First-principles data

Q: What does r2SCAN molecular dynamics give for one impact of a neutral 8 eV He atom on pristine W(100) (incidence ⊥ surface, two top-layer W atoms 1.87 and 1.94 Å off the incident axis, slab T = 0 K, depth from the top host atom (+ below, − above)) (remark: one trajectory, not a mean)?
A: The slab KE at t = 88.5 fs is 0.21 eV.

Q: What does r2SCAN molecular dynamics give for one impact of a neutral 15 eV Ar atom on bare monoclinic HfO2(-111) (incident along the normal, aimed at a point 0.1 Å from the middle of the widest gap between the top atoms, on a line that passes 0.30 Å from O 2.0 Å below the top and 1.78 Å from Hf 1.5 Å below the top, slab at 0 K, depths below the host's highest atom, negative above it) (remark: one trajectory, not a mean)?
A: The slab KE at t = 50.9 fs is 2.42 eV, the slab KE at t = 69.4 fs is 3.59 eV, the slab KE at t = 82 fs is 2.53 eV, the slab KE at t = 93.4 fs is 2.29 eV, the slab KE at t = 104.3 fs is 2.23 eV and the slab KE at t = 115.1 fs is 2.88 eV.